Calculated properties

We ran DFT-r2SCAN on palladium zinc silicide (Pd4Zn3Si) (I4/mmm, No. 139) and found that its formation enthalpy is -0.5 eV atom⁻¹.
When gold tin antimonide (Au6SnSb2) (Fdd2, No. 43) is calculated with DFT-r2SCAN, the formation enthalpy is 0.0 eV atom⁻¹.
When scandium iron silicide (Sc3Fe2Si4) (C2/m, No. 12) is calculated with DFT-r2SCAN, the formation enthalpy is -0.7 eV atom⁻¹.
When calcite-type VBO3 (R-3c) is calculated with r2SCAN+U, the formation enthalpy is -2.6 eV atom⁻¹.
When AuIn5 intermetallic (C2/m, No. 12) is calculated with DFT-r2SCAN, the formation enthalpy is -0.1 eV atom⁻¹.
We ran DFT-r2SCAN on MgCu4 intermetallic (I4/m, No. 87) and found that its formation enthalpy is 0.0 eV atom⁻¹.
We ran DFT-r2SCAN on tantalum iron boride (TaFe3B2) (P6/mmm, No. 191) and found that its formation enthalpy is -0.2 eV atom⁻¹.
When hafnium platinum antimonide (Hf3Pt4Sb4) (I-42m, No. 121) is calculated with DFT-r2SCAN, the formation enthalpy is -1.0 eV atom⁻¹.